Computed values

Crystal, Symmetry, System, Functional, Remark, Result
4H-SiC, P63mc, "B at the C position neighboring Al at the Si position, 4H host, defect charge 0, C site (C–Si 4 × 1.89 Å) and Si site (Si–C 4 × 1.89–1.90 Å)", r²SCAN, -, ⟨q_Bader⟩ over 3 Si atoms at 2.4 Å from the defect centre 2.59 e; ⟨q_Bader⟩ over 3 C atoms at 2.5 Å from the defect centre -2.75 e; atoms-in-molecules (AIM) charge of one silicon atom 3.3 Å from the defect's center 2.74 e; ⟨q_Bader⟩ over 2 Si atoms at 3.7 Å from the defect centre 2.74 e; ⟨q_Bader⟩ over 2 C atoms at 3.8 Å from the defect centre -2.65 e; atoms-in-molecules (AIM) charge of one carbon atom 3.9 Å from the defect's center -2.67 e
bare β-Si3N4 (10-10) surface, -, "surface Si atom (bonded to 3 N, and to O of the adsorbate; 0.3 Å above the adsorbate-free surface's top heavy atom) beside intact adsorbed EtOH, θ = 0.76 nm⁻²", r2SCAN on r2SCAN+rVV10 geometries, a bond of the surface opens, "Bader atomic charge q(Si) in the electronic ground state 3.11 e; net Bader charge of the core-ionized silicon atom, core-hole charge included 3.14 e"
RuAl, Pm-3m, "Si migration by the vacancy mechanism, starting from Si on Ru's site and a vacancy of Ru, whose lowest pair has Si moved to Al's site", r²SCAN, -, silicon Bader net charge in the minimum-energy state 0.53 e; μ(Si) in the lowest-energy state 0 Bohr magnetons; defect relaxation volume in the ground state 0.8 Å^3; minimum Si-Ru distance in the ground state 2.38 Å; minimum Si-Al distance in the ground state 2.84 Å
α-quartz SiO2, -, "Cu at an interstitial site neighboring Zr at the Si position, charge state +1", r²SCAN, -, ⟨q_Bader⟩ over 2 Si atoms at 4.1 Å from the defect centre 3.25 e; atoms-in-molecules (AIM) charge of one silicon atom 4.2 Å from the defect's center 3.26 e; atoms-in-molecules (AIM) charge of one oxygen atom 5.2 Å from the defect's center -1.62 e